DFT (r2SCAN) gives the (111) surface plane of NbRhSi (Pnma) a vacuum work function of 4.5 eV.